Computed values

Pd3 Pt5 Se8 (Pm), temperature: 300, grain: 50 by r²SCAN => c-axis phonon thermal conductivity κph at T = 300 K (Boltzmann transport equation, r²SCAN meta-GGA) 11.93 W/mK, κL/κL,bulk for a grain size of 50 nm (r2SCAN, 300 K) 30 %
Be6 O8 Si1 (I-42m), temperature: 300 by r²SCAN => c-axis phonon thermal conductivity κph at T = 300 K (Boltzmann transport equation, r²SCAN meta-GGA) 96.24 W/mK